First-principles data

We ran HSE06 hybrid DFT on IrSbS (Pca21) and found that its calculated least direct gap is 2.31 eV.

We ran r²SCAN+U on In2V2O7 (C2/m) and found that its volume is 13.3 Å³ per atom.

We ran r²SCAN+rVV10 on a (010)-oriented YCu2Sb2 surface (Cmcm) (remark: perhaps lowered by a distortion) and found that its surface energy is 1.04 J/m².

We ran r2SCAN meta-GGA on a (101)-oriented CaNb3O6 surface (Immm) and found that its ionization potential is 3.22 eV.

When CuHg2BS4 (I-4) is calculated with r2SCAN meta-GGA, the depth of absorption at 30.4 nm by TDDFT is 23.4 nm, the depth of absorption at 58.4 nm by TDDFT is 12.3 nm, the reflectance at 30.4 nm by TDDFT is 0.50 % and the reflectance at 58.4 nm by TDDFT is 7.6 %.

When ZnBeSi2N4 (I-4) is calculated with HISS, the calculated band gap by HISS is 5.54 eV and the calculated excess of the least direct gap over the band gap by HISS is 0.16 eV.

When Sc6SbS5 (C2/m) is calculated with r2SCAN meta-GGA, the net magnetic moment is 0.00 μB per atom.

When NbTe4Br (C2/c) is calculated with phonons at Γ and the response to a field (r²SCAN+rVV10), the static permittivity, as AMSET was given it is 25.9 and the polar phonon's effective energy is 16 meV.

When RbPbIO6 (P312) is calculated with r²SCAN with independent particles and HSE06's gap, at long wavelengths, the long-wave birefringence by independent particles is 0.104 and the long-wave refractive index by independent particles is 1.79.

When RuAsTe (P21/c) is calculated with r2SCAN meta-GGA, the net magnetic moment is 0.00 μB per atom.

We ran r2SCAN meta-GGA on LaPtGe (I41md) and found that its formation energy is -1.21 eV per atom.

When LiSr3Cd (Cmcm) is calculated with r²SCAN+rVV10, the formation energy is -0.12 eV per atom.

When BaAg2GeS4 (P3_121) is calculated with r2SCAN meta-GGA, the net magnetic moment is 0.00 μB per atom.

We ran r²SCAN, for the best-conducting or the mean polarisation on ScPdSi (Pnma) (remark: above a zero of ε1 at 1.12 eV that is too damped to count) and found that its energy of the lowest plasmon for the best-conducting or the mean polarisation is 16.70 eV.

We ran r2SCAN meta-GGA on V5Ge3B (P63/mcm) and found that its formation energy is -0.50 eV per atom.

We ran r²SCAN's bands fitted to HSE06's (with spin-orbit coupling) on SrZnPF (P4/nmm) and found that its band gap of the bands used, in HSE06 with spin-orbit coupling is 1.68 eV.